{"compound": "β-DyAl3", "space_group": "No. 166", "method": "r2SCAN", "density [g/cm³]": 5.31, "energy above competing phases [meV/atom]": 8, "states at Fermi level [per eV per atom]": 0.27, "measured": "DyAl3 (phase not stated): density 5.267 g/cm³ (X-ray density)"}
{"compound": "ZnAlSbTe", "space_group": "No. 160", "method": "r2SCAN", "density [g/cm³]": 4.88, "energy above competing phases [meV/atom]": 9, "cohesive energy [eV/atom]": 2.88}